First-principles data

A neutral missing Nb atom in a sheet of NbWS3Se (36-atom cell) was studied in PBE, where its thickness excluding van der Waals radii equals 3.360 Å, its average displacement of first-nearest-neighbor atoms away from the defect site equals 0.072 Å and its maximum host-atom displacement equals 0.117 Å. Within LDA, the InGa4P5 (11-20) surface in No. 160 (7.8 Å film) is found to have an E_vac − E_CBM of 4.21 eV. LiFeAs in No. 129 was studied in PBEsol (remark: doubtful), where its DOS near EF (about ±0.2 eV) equals 0.629 states/eV per atom. Within PET-MAD-S 1.6 (machine-learned potential), the (11-20) surface of Zn5S3Se2 in R3m (7.6 Å film) is found to have a surface energy per unit area of 0.45 J m⁻². Within PBE, In2CTe in R3m is found to have a unit-cell parameter a of 4.000 Å, a cell parameter along the c axis of 22.04 Å, a mass per unit volume of 6.023 g/cm^3, an average distance from each atom to its closest neighbor of 2.388 Å and a minimum nearest-neighbour distance of 2.196 Å. C40 NbSi2 in P6222 was studied in r2SCAN, where its DOS near EF (about ±0.2 eV) equals 0.327 states/eV per atom. Within PBE, CsKPdBr4 in No. 47 is found to have an E_f of -1.29 eV/atom. Within PBEsol, the (110) surface of CsCl-type CsH in Pm-3m (16.3 Å film) is found to have an ionization energy of 2.85 eV. the InGaAlAs3 (100) surface in No. 44 (8.2 Å film) was studied in r2SCAN, where its E_vac − E_CBM equals 4.01 eV. Substitutional Co on the Ni site (site 2 of 2) in Fe3Ni2 in No. 123 (12.5% Co) was studied in PBE, where its unit-cell parameter a equals 2.506 Å, its cell parameter along the c axis equals 18.17 Å, its average distance from the dopant site to its 12 nearest neighbors equals 2.508 Å and its change in cell volume per atom equals 0.040 %. Sn3Ge4Si2C in No. 8 was studied in PBEsol (remark: doubtful: it includes the strain energy of another functional's geometry), where its E_f equals 0.28 eV/atom. Within PBEsol, the (11-20) surface of InGaAl2P4 in P3m1 (7.8 Å film) is found to have a surface energy per unit area of 0.74 J m⁻². RhIrO4 in No. 65 was studied in PBE, where its DOS near EF (about ±0.2 eV) equals 0.547 states/eV per atom, its Voigt–Reuss–Hill shear modulus equals 99.66 GPa and its E_Hill equals 263.9 GPa. Substitutional Ga on the Be site in β-BeO (1 in 16) was studied in SCAN, where its net spin magnetic moment per cell equals 1 μ_B and its max. atomic spin moment ms equals 0.357 μ_B. In3AlGa2P3As3 in No. 157 was studied in PBE, where its unit-cell parameter a equals 7.126 Å and its cell parameter along the c axis equals 6.823 Å. Within LDA, SnPtS4 in No. 10 is found to have an average electron effective mass of 0.46 m₀.